DFT results

According to DD-RSH-CAM, Pd in an interstitial position in cubic Al3As4In (P-43m) (ordered alloy) has a minimum Pd–Al interatomic distance in charge state +1 of 2.55 Å and a minimum Pd–As interatomic distance in charge state 0 of 2.63 Å.